When VPd2Pt (P4/mmm) (-0.8% (100) biaxial strain) is calculated with PBEsol, the net spin moment is 0.3 μ_B/atom.